Relaxed structures from a DFT study of S on C's site next to interstitial F in SiC (P63mc)

They can include metastable forms and reference structures, such as a clean host or a free molecule. Learned potentials proposed many of the starting structures, and made any amorphous part.

A periodic cell (C199FSSi200, charge -1), relaxed in r2SCAN:
401
Lattice="15.3894 0 0 -7.6947 13.3276 0 0 0 20.1543" pbc="T T T"
Si 6.155 0 -0.001
Si 9.233 0 -0.001
Si 7.694 2.667 -0.002
Si 6.156 5.333 -0.001
Si 9.232 5.333 -0.001
Si -4.619 7.997 -0.001
Si 4.618 7.997 -0.001
Si 7.694 7.997 0
Si -3.079 10.661 0
Si -0.001 10.662 0
Si 3.078 10.661 0
Si 6.156 10.661 -0.001
Si 9.233 10.661 -0.001
C 6.156 0 1.886
C 9.233 0 1.886
C 1.541 2.665 1.879
C 4.621 2.667 1.879
C 7.694 2.667 1.886
C 10.768 2.667 1.879
C 13.847 2.665 1.879
C -0.001 5.336 1.873
C 3.081 5.334 1.879
C 6.156 5.332 1.887
C 9.232 5.332 1.887
C 12.307 5.334 1.879
C -4.619 7.997 1.887
C -1.541 7.998 1.884
C 1.54 7.998 1.884
C 4.618 7.997 1.887
C 7.694 7.997 1.889
C -3.079 10.661 1.887
C -0.001 10.663 1.887
C 3.078 10.661 1.887
C 6.155 10.66 1.886
C 9.233 10.66 1.886
C -4.615 13.324 1.878
C 4.614 13.324 1.878
C 7.694 13.325 1.882
Si -0.001 1.775 2.509
Si 3.085 1.772 2.501
Si 6.157 1.777 2.516
Si 9.232 1.777 2.516
Si 12.303 1.772 2.501
Si -1.541 4.449 2.5
Si 1.54 4.449 2.5
Si 4.618 4.442 2.514
Si 7.694 4.443 2.519
Si 10.771 4.442 2.514
Si -3.079 7.11 2.516
Si -0.001 7.113 2.509
Si 3.078 7.11 2.516
Si 6.155 7.109 2.521
Si 9.233 7.109 2.521
Si -4.617 9.773 2.52
Si -1.54 9.774 2.518
Si 1.539 9.774 2.518
Si 4.616 9.773 2.52
Si 7.694 9.774 2.52
Si -6.153 12.437 2.513
Si -3.077 12.438 2.517
Si -0.001 12.44 2.517
Si 3.076 12.438 2.517
Si 6.152 12.437 2.513
C -0.001 1.777 4.4
C 3.096 1.767 4.384
C 6.159 1.775 4.409
C 9.229 1.775 4.409
C 12.293 1.767 4.384
C 4.619 4.441 4.408
C 7.694 4.443 4.413
C 10.769 4.441 4.408
C -1.542 4.454 4.384
C 1.541 4.454 4.384
C -3.079 7.111 4.41
C -0.001 7.118 4.4
C 3.078 7.111 4.41
C 6.155 7.109 4.416
C 9.234 7.109 4.416
C -4.616 9.773 4.413
C -1.539 9.775 4.41
C 1.538 9.775 4.41
C 4.615 9.773 4.413
C 7.694 9.774 4.415
C -6.149 12.435 4.402
C -3.075 12.437 4.41
C -0.001 12.441 4.409
C 3.074 12.437 4.41
C 6.148 12.435 4.402
Si 1.568 2.67 4.978
Si 4.623 2.662 5.03
Si 7.694 2.664 5.036
Si 10.766 2.662 5.03
Si 13.82 2.67 4.978
Si -0.001 5.344 5.007
Si 3.08 5.334 5.027
Si 6.155 5.331 5.038
Si 9.233 5.331 5.038
Si 12.308 5.334 5.027
Si -4.616 7.998 5.041
Si -1.539 8 5.037
Si 1.538 8 5.037
Si 4.615 7.998 5.041
Si 7.694 7.997 5.041
Si -6.153 10.662 5.039
Si -3.076 10.661 5.04
Si -0.001 10.665 5.034
Si 3.075 10.661 5.04
Si 6.152 10.662 5.039
Si -4.614 13.325 5.036
Si -1.538 13.326 5.036
Si 1.537 13.326 5.036
Si 4.613 13.325 5.036
Si 7.694 13.314 5.022
C 1.625 2.696 6.827
C 13.763 2.696 6.827
C 6.158 -0.001 6.925
C 9.23 -0.001 6.925
C 4.634 2.662 6.922
C 7.694 2.664 6.924
C 10.754 2.662 6.922
C -0.001 5.338 6.896
C 3.088 5.341 6.915
C 6.157 5.331 6.927
C 9.232 5.331 6.927
C 12.3 5.341 6.915
C -4.615 7.998 6.929
C -1.537 7.998 6.922
C 1.536 7.998 6.922
C 4.614 7.998 6.929
C 7.694 7.996 6.929
C -6.149 10.652 6.927
C -3.075 10.66 6.926
C -0.001 10.667 6.916
C 3.074 10.66 6.926
C 6.148 10.652 6.927
C -4.612 13.325 6.923
C 4.611 13.325 6.923
C 7.694 13.265 6.882
Si -0.001 3.514 7.344
Si 3.104 3.565 7.527
Si 12.285 3.565 7.527
Si 7.694 11.533 7.544
Si 1.526 0.898 7.551
Si 4.617 0.882 7.557
Si 7.694 0.886 7.558
Si 10.771 0.882 7.557
Si 13.862 0.898 7.551
Si 6.162 3.553 7.555
Si 9.226 3.553 7.555
Si -1.545 6.22 7.552
Si 1.544 6.22 7.552
Si 4.618 6.225 7.559
Si 7.694 6.22 7.558
Si 10.77 6.225 7.559
Si -3.072 8.885 7.573
Si -0.001 8.895 7.557
Si 3.071 8.885 7.573
Si 6.151 8.882 7.561
Si 9.238 8.882 7.561
Si -1.537 11.55 7.558
Si 1.536 11.55 7.558
Si -4.613 11.551 7.559
Si 4.612 11.551 7.559
F -0.001 1.865 8.233
C 3.113 3.551 9.445
C 12.276 3.551 9.445
C -1.603 6.248 9.429
C 1.602 6.248 9.429
C -0.001 8.928 9.436
C 7.694 11.54 9.449
C 1.611 0.822 9.494
C 13.777 0.822 9.494
C 4.633 0.883 9.458
C 7.694 0.889 9.455
C 10.755 0.883 9.458
C 6.166 3.556 9.453
C 9.222 3.556 9.453
C 4.623 6.219 9.454
C 7.694 6.22 9.454
C 10.766 6.219 9.454
C -3.07 8.89 9.464
C 3.069 8.89 9.464
C 6.153 8.881 9.455
C 9.235 8.881 9.455
C -4.605 11.533 9.457
C 4.604 11.533 9.457
C -1.54 11.555 9.455
C 1.539 11.555 9.455
S 0 3.756 9.581
Si 4.646 2.658 10.08
Si 7.694 2.664 10.078
Si 10.742 2.658 10.08
Si 3.085 5.339 10.079
Si 6.157 5.336 10.078
Si 9.231 5.336 10.078
Si 12.303 5.339 10.079
Si -4.606 8.001 10.078
Si -1.494 8.001 10.115
Si 1.493 8.001 10.115
Si 4.605 8.001 10.078
Si 7.694 7.996 10.076
Si -6.152 10.656 10.075
Si -3.071 10.651 10.08
Si -0.001 10.673 10.077
Si 3.07 10.651 10.08
Si 6.151 10.656 10.075
Si -4.568 13.285 10.107
Si -1.531 13.323 10.081
Si 1.53 13.323 10.081
Si 4.567 13.285 10.107
Si 7.694 13.306 10.094
Si 1.747 2.542 10.171
Si 13.641 2.542 10.171
Si -0.001 5.922 10.316
C 6.159 0 11.973
C 9.229 0 11.973
C 1.564 2.651 12.006
C 4.625 2.664 11.972
C 7.694 2.666 11.969
C 10.763 2.664 11.972
C 13.824 2.651 12.006
C -3.076 5.333 11.97
C 3.075 5.333 11.97
C 6.156 5.33 11.968
C 9.233 5.33 11.968
C -1.574 8.029 12
C 1.573 8.029 12
C 4.621 7.996 11.968
C 7.694 7.996 11.966
C 10.767 7.996 11.968
C -6.154 10.66 11.968
C -3.078 10.67 11.972
C -0.001 10.664 11.973
C 3.077 10.67 11.972
C 6.153 10.66 11.968
C -4.599 13.315 11.992
C 4.598 13.315 11.992
C 7.694 13.321 11.98
C -0.001 5.323 12.068
Si -0.001 7.149 12.549
Si -0.001 1.771 12.606
Si 3.105 1.76 12.624
Si 6.161 1.775 12.602
Si 9.228 1.775 12.602
Si 12.283 1.76 12.624
Si -1.539 4.444 12.619
Si 1.538 4.444 12.619
Si 4.617 4.444 12.598
Si 7.694 4.443 12.597
Si 10.771 4.444 12.598
Si -3.081 7.122 12.606
Si 3.08 7.122 12.606
Si 6.155 7.109 12.593
Si 9.233 7.109 12.593
Si -4.61 9.771 12.596
Si -1.549 9.781 12.611
Si 1.548 9.781 12.611
Si 4.609 9.771 12.596
Si 7.694 9.773 12.595
Si -6.15 12.432 12.604
Si -3.068 12.433 12.611
Si -0.001 12.437 12.601
Si 3.067 12.433 12.611
Si 6.149 12.432 12.604
C -0.001 1.778 14.498
C 3.085 1.772 14.51
C 6.157 1.776 14.498
C 9.232 1.776 14.498
C 12.304 1.772 14.51
C -1.546 4.441 14.508
C 1.545 4.441 14.508
C 4.618 4.441 14.495
C 7.694 4.443 14.493
C 10.77 4.441 14.495
C -3.08 7.106 14.502
C -0.001 7.124 14.492
C 3.079 7.106 14.502
C 6.156 7.108 14.492
C 9.233 7.108 14.492
C -4.616 9.774 14.495
C -1.538 9.781 14.506
C 1.537 9.781 14.506
C 4.614 9.774 14.495
C 7.694 9.773 14.493
C -6.155 12.438 14.499
C -3.074 12.437 14.505
C -0.001 12.441 14.499
C 3.072 12.437 14.505
C 6.154 12.438 14.499
Si 6.158 -0.001 15.121
Si 9.23 -0.001 15.121
Si 1.541 2.667 15.121
Si 4.621 2.667 15.121
Si 7.694 2.666 15.117
Si 10.767 2.667 15.121
Si 13.847 2.667 15.121
Si -0.001 5.347 15.107
Si 3.08 5.333 15.122
Si 6.156 5.332 15.114
Si 9.233 5.332 15.114
Si 12.308 5.333 15.122
Si -4.616 7.996 15.116
Si -1.533 7.998 15.114
Si 1.532 7.998 15.114
Si 4.615 7.996 15.116
Si 7.694 7.996 15.113
Si -6.155 10.659 15.116
Si -3.076 10.661 15.122
Si -0.001 10.665 15.124
Si 3.075 10.661 15.122
Si 6.154 10.659 15.116
Si -4.613 13.322 15.124
Si 4.612 13.322 15.124
Si 7.694 13.326 15.118
C -0.001 -0.001 17.006
C 6.156 0.001 17.01
C 9.232 0.001 17.01
C 1.539 2.664 17.008
C 4.618 2.666 17.009
C 7.694 2.666 17.006
C 10.77 2.666 17.009
C 13.849 2.664 17.008
C -0.001 5.334 17.004
C 3.08 5.332 17.01
C 6.156 5.332 17.004
C 9.232 5.332 17.004
C 12.308 5.332 17.01
C -4.619 7.997 17.006
C -1.541 7.999 17.009
C 1.54 7.999 17.009
C 4.618 7.997 17.006
C 7.694 7.997 17.004
C -6.157 10.661 17.006
C -3.079 10.662 17.011
C -0.001 10.664 17.013
C 3.078 10.662 17.011
C 6.156 10.661 17.006
C -4.617 13.326 17.01
C 4.616 13.326 17.01
Si 1.538 0.888 17.636
Si 4.617 0.889 17.636
Si 7.694 0.889 17.638
Si 10.771 0.889 17.636
Si 13.85 0.888 17.636
Si -0.001 3.557 17.632
Si 3.078 3.555 17.635
Si 6.157 3.556 17.635
Si 9.232 3.556 17.635
Si 12.31 3.555 17.636
Si -1.539 6.222 17.633
Si 1.538 6.222 17.633
Si 4.618 6.221 17.635
Si 7.694 6.221 17.634
Si 10.771 6.221 17.635
Si -3.079 8.884 17.636
Si -0.001 8.885 17.636
Si 3.078 8.884 17.636
Si 6.156 8.884 17.635
Si 9.233 8.884 17.635
Si -4.618 11.548 17.637
Si 4.616 11.548 17.637
Si 7.694 11.549 17.635
Si -1.54 11.55 17.639
Si 1.539 11.55 17.639
C 1.538 0.887 19.529
C 4.617 0.889 19.529
C 7.694 0.89 19.532
C 10.771 0.889 19.529
C 13.85 0.887 19.529
C -0.001 3.555 19.526
C 3.079 3.554 19.529
C 6.157 3.556 19.529
C 9.232 3.556 19.529
C 12.31 3.554 19.529
C -1.541 6.221 19.527
C 1.54 6.221 19.527
C 4.619 6.221 19.529
C 7.694 6.221 19.53
C 10.769 6.221 19.529
C -3.08 8.885 19.531
C -0.001 8.886 19.531
C 3.079 8.885 19.531
C 6.156 8.885 19.53
C 9.232 8.885 19.53
C -4.618 11.549 19.53
C 4.617 11.549 19.53
C 7.694 11.549 19.529
C -1.54 11.551 19.533
C 1.539 11.551 19.533
Si -1.54 2.666 20.148
Si 1.539 2.666 20.148
Si 4.618 2.667 20.149
Si 10.77 2.667 20.149
Si -3.08 5.333 20.148
Si -0.001 5.334 20.144
Si 3.079 5.333 20.148
Si -4.617 13.326 20.149
Si 4.616 13.326 20.149
Si -1.54 7.997 20.151
Si 1.539 7.997 20.151
Si -7.695 13.326 20.151
